- 4H-SiC in P63mc, B on Si's site next to Be on Si's site, 4H polytype, charge -1, C1 symmetry, local vibrational mode: the highest of 3, mainly a stretch of C-B: r2SCAN (remark: may lie within the host's longitudinal optical band) harmonic wavenumber 976 cm^-1, harmonic wavenumber ν̃ after ¹¹B → ¹⁰B isotope substitution of the defect boron atom 998 cm^-1
- SiO2(101) (α-cristobalite, 4.9 single silanols/nm²), band of the Si-O stretch of O bonded to Si and W (mixed with the W-O stretch of O bonded to Si and W; one mode per cell) at the reacting site after the step O-SiMe3* + WF6 → O-WF5* + SiMe3F (earlier: SiMe3(NMe2) binds at O-H and loses NMe2 as HNMe2), 1.6 nm² cell: PBEsol (remark: such values missed their lab check in r2SCAN+rVV10; the product may have lower forms) harmonic wavenumber 1008 cm^-1
- bare Mo(110), band of the up-and-down vibration of H bonded to three Mo (mixed with the in-plane vibration of H bonded to three Mo; one mode per cell) at the reacting site after the step BH3 → BH2* + H*, 1.1 nm² cell: PBEsol (remark: such values missed their lab check in r2SCAN+rVV10; the product may have lower forms) harmonic wavenumber 1164 cm^-1
- hydroxylated monoclinic HfO2(-111) slab carrying 2.3 bridging and 2.3 terminal OH groups per square nanometer, band of the bend of OH bonded to two Hf (the 4th highest in wavenumber of 4 such; one mode per cell) at the reacting site after the step O-H* + SiH3(NSi2H6) → O-SiH3* + disilazane, 1.3 nm² cell: PBEsol (remark: such values missed their lab check in r2SCAN+rVV10; the product may have lower forms) harmonic wavenumber 694 cm^-1
- (110) face of zinc-blende ZnS covered with one H2S per outermost zinc atom, with one in three molecules dissociated into SH and H, band of the S-H stretch of weakly hydrogen-bonded SH2 bonded to Zn (the lower in wavenumber of 2 such; one mode per cell) at the reacting site before the step S-H* + MoO2Cl2 → S-MoO2Cl* + HCl, 1.2 nm² cell: PBEsol harmonic wavenumber 2158 cm^-1
- bare (111)-oriented Ir, band of the C-C stretch of CH bonded to two C and Ir (mixed with the bend of CH bonded to two C and Ir; the highest in wavenumber of 3 such; one mode per cell) at the reacting site after the step RuCp2 → Ru(C5H5)* + C5H5*, 1.0 nm² cell: rev-vdW-DF2 (remark: such values missed their lab check in r2SCAN+rVV10; the product may have lower forms) harmonic wavenumber 1280 cm^-1
- hydroxylated α-Al2O3(0001) (15.3 bridging OH/nm²), band of the bend of OH bonded to two Al and Hf (the higher in wavenumber of 2 such; 2 modes per cell) at the reacting site before the step O-H* + O-Hf(OH)3* → (O)2Hf(OH)2* + H2O (earlier: HfCl4 binds at O-H and loses Cl as HCl, then H2O replaces the grafted group's Cl with OH, releasing HCl (three times)), 1.4 nm² cell: PBEsol (remark: such values missed their lab check in r2SCAN+rVV10) intensity-weighted centroid of the harmonic frequencies 1069 cm^-1
- zinc blende ZnTe, vacancy–aluminum defect pair (Vac_{Zn}–Al_{Zn}), charge -1, Cs symmetry, local vibrational mode: the 2nd highest of 3: HSE06 at r2SCAN's lattice harmonic mode frequency ω (64-site supercell, Brillouin zone sampled at one point) 298 cm^-1